Simulation summary

- Al3Cu6Mo2Ta [Cmmm]: rev-vdW-DF2 (remark: doubtful: it includes the strain energy of another functional's geometry) energy of mixing from TaCu2Al and MoCu2Al in the P4/mmm structure -17.44 meV/atom